Computed values

| Formula | Space group | System | Method | Remark | Result |
|---|---|---|---|---|---|
| LaRhAl11 | P-1, #2 | neutral vacant Al site (VAl) (next to 12 Al, 1 La and 1 Rh), 26-atom host supercell | r²SCAN+rVV10 | - | density of electronic states g(E) within roughly 0.4 eV on either side of the Fermi level 0.385 states/eV per atom |
| NaAuSe2 | P21/c | (100) surface, 13.6 Å film | HSE06 | - | VBM depth below vacuum 5.8 eV |
| BiGaO3 (11-20) | R-3, #148 | film thickness 5.2 Å | HSE06 | - | calculated band gap 4.7 eV |
| CoCuSn2 | P-6m2, #187 | - | PET-OMat-S (machine-learned potential) | - | G_VRH 32.26 GPa; Young's modulus (Voigt–Reuss–Hill average) 86.43 GPa; second-order elastic constant C11 115.2 GPa; second-order elastic constant C12 75.42 GPa; second-order elastic constant C13 72.44 GPa; second-order elastic constant C33 138.8 GPa |
| AgCuSb | P4/nmm, #129 | Si-on-Sb substitution (SiSb), on 1 of 8 sublattice sites | HSE06 | - | density of electronic states g(E) within roughly 0.4 eV on either side of the Fermi level 0.270 states/eV per atom |
| NbCoAs | Pnma, #62 | neutral vacant Co site (VCo), 24-atom host supercell | PBEsol | - | density of electronic states g(E) within roughly 0.4 eV on either side of the Fermi level 0.703 states/eV per atom |
| L10 FeNi | P4/mmm | (110) surface, 8.7 Å film | PBEsol | - | nearest-neighbor distance averaged over all atoms 2.439 Å; height difference between the highest and lowest nuclei in the film 6.961 Å; shortest nearest-neighbor distance 2.422 Å |
| Sr2Pt4Ga3Sn | P-4m2 | Pb substituting for Sn, 1 in 4 | r²SCAN+SOC | - | substitution energy E_sub 0.8 eV |
| MgTiN2 | R-3m | (11-20) surface, 10.5 Å film | HSE06 | - | calculated band gap 1.6 eV |
| SrCaPd4In2 | P-6m2, #187 | neutral vacant Sr site (VSr), 32-atom host supercell | HSE06 | - | density of electronic states g(E) within roughly 0.4 eV on either side of the Fermi level 0.390 states/eV per atom |
| ZnAl3 (1 1 0) | P4/mmm, #123 | film thickness 10.0 Å | HSE06 | - | workfunction 4.4 eV |
| Nb2Co3Ag | Ama2, #40 | - | PBEsol | - | bulk modulus B_0 203 GPa |
| Al6PAs5 | P-4m2, #115 | neutral As antisite on the Al site (AsAl) (site 2 of 3), 48-atom host supercell | HSE06 | - | calculated maximum bandgap in the neighbourhood of the Fermi energy 0.510 eV; calculated HOMO-LUMO gap 0.227 eV |
| Nb4ZnSi (1 0 1) | P4/mcc, #124 | film thickness 7.8 Å | PET-OMAD-S (machine-learned potential) | - | surface energy σ 2.4 J/m^2 |
| AlB2-type YB2 | P6/mmm, #191 | Ba-on-Y substitution (BaY), on 1 of 8 sublattice sites | r²SCAN+SOC | - | density of electronic states g(E) within roughly 0.4 eV on either side of the Fermi level 0.368 states/eV per atom |
| Ta2AlC MAX phase | P6_3/mmc, #194 | Cr-on-Al substitution (CrAl), on 1 of 8 sublattice sites | r2SCAN | - | spin polarization ratio near the Fermi energy 4.59 % |
| YNi3Cu9 | P-1, #2 | Co-on-Ni substitution (CoNi) (next to 8 Cu and 2 Ni), on 1 of 6 sublattice sites | r2SCAN | - | density of electronic states g(E) within roughly 0.4 eV on either side of the Fermi level 0.485 states/eV per atom; spin polarization ratio near the Fermi energy -11.23 %; net spin magnetic moment per cell 2.044 Bohr magnetons; highest spin moment of any atom 1.722 Bohr magnetons |
| NaLiH6Si4O12 | Cc | - | AK13 | - | mean clamped-ion dielectric constant 2.180; long-wavelength index of refraction (isotropic average) 1.477 |
| RhCu5 | P4/mmm | (101) surface, 10.0 Å film | HISS | - | calculated band gap 0.0 eV |
| NaLi2LaP2 (11-20) | P-3m1, #164 | film thickness 4.3 Å | HSE06 | - | VBM depth below vacuum 4.0 eV |
| MnCoGa (1 0 0) | I4mm, #107 | film thickness 7.4 Å | HSE06 | - | net magnetic moment μ 1.8 μB/atom |
| PdSnSe4 | - | neutral Se antisite on the Sn site (SeSn) in a sheet, 36-atom host supercell | HSE06 | - | electron affinity (EA) 4.9 eV |
| Mn2Ge | I4/mmm, #139 | - | PBEsol+DMFT | - | largest local d moment surviving at long times in the paramagnet 2.047 Bohr magnetons; largest instantaneous d-shell moment m_inst 2.713 Bohr magnetons |
| MoCr (1 1 0) | Pm-3m, #221 | film thickness 6.3 Å | LDA | - | density of electronic states g(E) within roughly 0.2 eV on either side of the Fermi level 1.248 states/eV per atom |
| Sr2AuZn3 | Fmmm, #69 | Cd-on-Zn substitution (CdZn) (site 2 of 2), on 1 of 18 sublattice sites | HSE06 | - | density of electronic states g(E) within roughly 0.4 eV on either side of the Fermi level 0.531 states/eV per atom |
| BaPo | Fm-3m, #225 | - | HSE06 | - | calculated band gap 2.1 eV |
| Pd9GaSn2 | I4mm | neutral Ga-on-Sn antisite (site 2 of 2), 24-atom cell, from the pure elements | HSE06 | doubtful: it includes the strain energy of another functional's geometry | formation energy E_f 0.0 eV |
| RuPt3 | P4/mmm | - | HSE06 | doubtful | density of electronic states g(E) within roughly 0.2 eV on either side of the Fermi level 0.851 states/eV per atom |
| CaY2Cu | P4/mmm, #123 | - | PBEsol | - | second-order elastic constant C13 27.81 GPa; second-order elastic constant C33 59.26 GPa; second-order elastic constant C44 19.97 GPa; Poisson's ratio (Voigt–Reuss–Hill average) 0.291; longitudinal wave speed c_L in a polycrystal 3.998 km/s; transverse acoustic velocity v_T in polycrystalline form 2.170 km/s |
| HfIrGa5 | P4/mmm, #123 | neutral Ga antisite on the Ir site (GaIr), 28-atom host supercell | r²SCAN-L | - | density of electronic states g(E) within roughly 0.4 eV on either side of the Fermi level 0.334 states/eV per atom |
| UMoC2 (0 0 1) | Pnma, #62 | film thickness 11.0 Å | HSE06 | - | density of electronic states g(E) within roughly 0.2 eV on either side of the Fermi level 0.409 states/eV per atom |
| LiIO3 (10-10) | P6_3, #173 | film thickness 4.7 Å | SevenNet-0 (machine-learned potential) | - | surface energy σ 0.1 J/m^2 |